DFT results

Sc2Cu2Bi [P4/mbm] by r2SCAN meta-GGA => mean Sc Bader volume 12.2 Å^3, mean Cu Bader volume 19.8 Å^3, mean Bi Bader volume 30.7 Å^3
C18H18AuN6NaO2S6 [P-1] by r2SCAN+rVV10 => mean Na Bader volume 8.9 Å^3, mean Au Bader volume 22.5 Å^3, mean C Bader volume 9.2 Å^3, mean O Bader volume 17.9 Å^3, mean N Bader volume 15.1 Å^3, mean H Bader volume 6.6 Å^3
RbNaMnBr4 [P21/m] by r2SCAN+U+rVV10 => mean Rb Bader volume 29.2 Å^3, mean Na Bader volume 10.5 Å^3, mean Mn Bader volume 14.3 Å^3, mean Br Bader volume 42.5 Å^3
UAu2 [P6/mmm] by r2SCAN meta-GGA => mean U Bader volume 19.9 Å^3, mean Au Bader volume 21.4 Å^3
Mg10AuBi4 [I4/m] by r2SCAN+rVV10 => mean Mg Bader volume 8.8 Å^3, mean Au Bader volume 64.4 Å^3, mean Bi Bader volume 61.8 Å^3
CaLa3Co2O8 [Cm] by r2SCAN+U => mean Ca Bader volume 12.2 Å^3, mean La Bader volume 17.9 Å^3, mean Co Bader volume 7.8 Å^3, mean O Bader volume 12.9 Å^3
La6SbSe5 [C2/m] by r2SCAN+rVV10 => mean La Bader volume 23.7 Å^3, mean Sb Bader volume 41.5 Å^3, mean Se Bader volume 33.3 Å^3
pyrite iridium oxide by r2SCAN meta-GGA => mean Ir Bader volume 11.6 Å^3, mean O Bader volume 8.8 Å^3
C3H5KN2O5 [Pnnm] by r2SCAN+rVV10 => mean K Bader volume 17.8 Å^3, mean C Bader volume 4.8 Å^3, mean O Bader volume 17.1 Å^3, mean N Bader volume 15.2 Å^3, mean H Bader volume 2.1 Å^3
C16H14ClNO4 [P-1] by r2SCAN+rVV10 => mean C Bader volume 9.1 Å^3, mean H Bader volume 6.4 Å^3, mean O Bader volume 17.5 Å^3, mean N Bader volume 10.9 Å^3, mean Cl Bader volume 27.4 Å^3
Hf3VZn8 [R3m] by r2SCAN meta-GGA => mean Hf Bader volume 16.3 Å^3, mean V Bader volume 14.5 Å^3, mean Zn Bader volume 15.5 Å^3
Lu6Ge4O17 [P2/c] by r2SCAN meta-GGA => mean Lu Bader volume 12.4 Å^3, mean Ge Bader volume 7.6 Å^3, mean O Bader volume 15.4 Å^3
high-temperature Ru2Ge3 by r2SCAN meta-GGA => mean Ru Bader volume 16.3 Å^3, mean Ge Bader volume 14.6 Å^3
KSbO3 [Fd-3m] by r2SCAN meta-GGA => mean K Bader volume 19.6 Å^3, mean Sb Bader volume 9.0 Å^3, mean O Bader volume 14.3 Å^3
Zr3CN2 [Immm] by r2SCAN meta-GGA => mean Zr Bader volume 11.4 Å^3, mean C Bader volume 14.2 Å^3, mean N Bader volume 13.0 Å^3
MnZn15 [P-6m2] by r2SCAN meta-GGA => mean Mn Bader volume 13.0 Å^3, mean Zn Bader volume 14.1 Å^3
Sr2IrPd3Sn4 [P-4m2] by r2SCAN meta-GGA => mean Sr Bader volume 19.3 Å^3, mean Ir Bader volume 26.3 Å^3, mean Pd Bader volume 23.8 Å^3, mean Sn Bader volume 23.2 Å^3
Rh2InSi [P4/mmm] by r2SCAN meta-GGA => mean Rh Bader volume 16.6 Å^3, mean In Bader volume 16.1 Å^3, mean Si Bader volume 9.2 Å^3
Mg6ZnIn2 [P42/mnm] by r2SCAN meta-GGA => mean Mg Bader volume 10.8 Å^3, mean Zn Bader volume 31.6 Å^3, mean In Bader volume 48.4 Å^3
Mg3Pt2Ge2 [Pbcm] by r2SCAN meta-GGA => mean Mg Bader volume 6.2 Å^3, mean Pt Bader volume 29.5 Å^3, mean Ge Bader volume 23.5 Å^3
ErNi3Al9 [R32] by r2SCAN meta-GGA => mean Er Bader volume 15.8 Å^3, mean Ni Bader volume 29.5 Å^3, mean Al Bader volume 10.9 Å^3
LaRuSn2 [P21/m] by r2SCAN meta-GGA => mean La Bader volume 24.6 Å^3, mean Ru Bader volume 22.3 Å^3, mean Sn Bader volume 26.9 Å^3
La3GaSe6 [Cmc21] by r2SCAN+rVV10 => mean La Bader volume 22.2 Å^3, mean Ga Bader volume 15.1 Å^3, mean Se Bader volume 35.1 Å^3
ε-titanium monoxide by r2SCAN+U => mean Ti Bader volume 10.8 Å^3, mean O Bader volume 10.2 Å^3
SrCuSb [P63/mmc] by r2SCAN+rVV10 => mean Sr Bader volume 19.6 Å^3, mean Cu Bader volume 20.1 Å^3, mean Sb Bader volume 37.3 Å^3
Mg3RhCu2In3 [P-62m] by r2SCAN meta-GGA => mean Mg Bader volume 6.1 Å^3, mean Rh Bader volume 28.9 Å^3, mean Cu Bader volume 19.8 Å^3, mean In Bader volume 24.8 Å^3
LaZn2Sb2 [Cmcm] by r2SCAN meta-GGA => mean La Bader volume 23.4 Å^3, mean Zn Bader volume 16.8 Å^3, mean Sb Bader volume 32.5 Å^3
V5In [Cmmm] by r2SCAN meta-GGA => mean V Bader volume 13.8 Å^3, mean In Bader volume 20.6 Å^3
Y2IrPd [P4/mmm] by r2SCAN meta-GGA => mean Y Bader volume 14.6 Å^3, mean Ir Bader volume 27.5 Å^3, mean Pd Bader volume 26.2 Å^3
Mg31ZnO32 [Pm-3m] by r2SCAN meta-GGA => mean Mg Bader volume 4.4 Å^3, mean Zn Bader volume 8.5 Å^3, mean O Bader volume 14.0 Å^3
C6H14N4O6Zn [P-1] by r2SCAN+rVV10 => mean Zn Bader volume 10.2 Å^3, mean C Bader volume 6.4 Å^3, mean O Bader volume 15.9 Å^3, mean N Bader volume 16.2 Å^3, mean H Bader volume 4.5 Å^3
LaMg2Zn [F-43m] by r2SCAN meta-GGA => mean La Bader volume 27.3 Å^3, mean Mg Bader volume 17.5 Å^3, mean Zn Bader volume 33.3 Å^3